titanium nitride (Fm-3m), ordered alloy with zirconium at a site fraction x = 1/8 on the titanium sublattice, neutral Ti7ZrN8 cell of symmetry Fm-3m, in tension along [100], other stresses relaxed / r²SCAN / shortest interatomic distance d(Ti–N) at the highest stress for pairs that were neighbours before straining: 2.04 angstrom / longest Ti-N distance at maximum stress among pairs that are neighbours in the undeformed lattice: 2.47 angstrom / shortest interatomic distance d(Zr–N) at the highest stress for pairs that were neighbours before straining: 2.16 angstrom / longest Zr-N distance at maximum stress among pairs that are neighbours in the undeformed lattice: 2.46 angstrom